DFT results

scheelite-type LiBiF<sub>4</sub>, (1 0 1) surface, 4.8 Å thick by SCAN+rVV10 → calculated energy band gap 5.54 eV
RhPd<sub>2</sub>Cu<sub>5</sub> (space group I4/mmm), V<sub>Pd</sub><sup>0</sup> center, 32-atom supercell, referenced to the pure elements by r²SCAN → ΔE<sub>f</sub> 1.38 eV
PdFeOTe (space group P4/nmm), (100) surface, 5.8 Å film by HSE06 → calculated energy band gap 0.00 eV
ScCoC2, (100) film, about 12 Å thick by rev-vdW-DF2 → electron work function 3.98 eV
HfTiMoSi<sub>6</sub> (space group P2) by HSE06 → density of electronic states g(E) within roughly 0.4 eV on either side of the Fermi level 0.220 states/eV per atom
LaAuIn (space group Pnma), (1 1 0) surface, 8.1 Å thick by HSE06 → density of electronic states g(E) within roughly 0.2 eV on either side of the Fermi level 0.396 states/eV per atom
Cd<sub>3</sub>Zn<sub>2</sub>SeTe<sub>4</sub> (space group Imm2) by HSE06 → calculated smallest direct gap 1.535 eV
Pd<sub>5</sub>CuGa<sub>6</sub> (space group C2/m), V<sub>Pd</sub><sup>0</sup> center (site 2 of 3), 36-atom simulation cell by PBEsol → density of electronic states g(E) within roughly 0.4 eV on either side of the Fermi level 0.296 states/eV per atom
CoSn2 (space group I4/mcm), Hf substituting for Co, 1 in 8 by PBEsol → density of electronic states g(E) within roughly 0.4 eV on either side of the Fermi level 0.598 states/eV per atom
rocksalt neptunium arsenide, (0 0 1) surface, 11.4 Å thick by PBEsol → net magnetization 1.91 μ_B/atom
TaNb<sub>2</sub>Ge<sub>6</sub> (space group C222), Hf<sub>Ta</sub> center, 1 of 4 replaced by PBEsol → density of electronic states g(E) within roughly 0.4 eV on either side of the Fermi level 0.335 states/eV per atom
Au<sub>5</sub>Ag (space group P-6m2), Ga<sub>Au</sub> center (site 3 of 3), 20% Ga-doped by WC → density of electronic states g(E) within roughly 0.4 eV on either side of the Fermi level 0.270 states/eV per atom
tantalum disulfide (TaS<sub>2</sub>), Br<sub>S</sub> center in a sheet, 1 of 24 replaced by r²SCAN → density of electronic states g(E) within roughly 0.4 eV on either side of the Fermi level 0.318 states/eV per atom
HfRh<sub>2</sub>Ga (space group I4/mmm), V<sub>Rh</sub><sup>0</sup> center, 32-atom simulation cell by HSE06 → density of electronic states g(E) within roughly 0.4 eV on either side of the Fermi level 0.272 states/eV per atom
Cd<sub>2</sub>HgS<sub>2</sub>Se (space group Imm2) by PBEsol → E<sub>form</sub> -0.48 eV/atom
tristrontium aluminate (Sr<sub>3</sub>Al<sub>2</sub>O<sub>6</sub>) (space group I4/mmm) by r²SCAN → conduction-band effective mass 0.61 m0
NbMo<sub>6</sub> (space group R-3), (10-10) surface, 10.2 Å thick by r²SCAN → surface energy γ 3.11 J m-2
LaCuIn (space group P-62m), (10-10) surface, 19.3 Å film by r2SCAN+SOC (remark: doubtful: it includes the strain energy of another functional's geometry) → surface energy γ 1.13 J m-2
tin sesquiselenide (Sn<sub>2</sub>Se<sub>3</sub>) (space group Cc), V<sub>Se</sub><sup>0</sup> center (site 2 of 3), Se-rich limit, 30-atom supercell by PBEsol → ΔE<sub>f</sub> 0.70 eV
Rh<sub>4</sub>Ni<sub>3</sub>PtGe<sub>4</sub> (space group P-43m) by r²SCAN → volume per atom 14.8 Å^3/atom
tantalum monoboride (TaB) (space group Cmcm), Cl<sub>B</sub> center, 12.5% Cl-doped by SCAN → density of electronic states g(E) within roughly 0.4 eV on either side of the Fermi level 0.306 states/eV per atom
Pb<sub>6</sub>Se<sub>5</sub>Te (space group C2/m) by r²SCAN → unit-cell parameter a 7.641 angstrom, b 13.25 angstrom, unit-cell parameter c 7.643 angstrom, mass per unit volume 8.044 g/cc, ⟨d<sub>NN</sub>⟩ 3.079 angstrom, β angle of the conventional unit cell 109.5 degrees
Zr<sub>3</sub>Ti<sub>3</sub>C<sub>2</sub>N<sub>4</sub> (space group Pmm2) by HSE03 → density of electronic states g(E) within roughly 0.4 eV on either side of the Fermi level 0.278 states/eV per atom
PtGaSi (space group F-43m), Pb<sub>Si</sub> center, 1 of 8 replaced by LDA (remark: doubtful: it includes the strain energy of another functional's geometry) → substitution energy 1.19 eV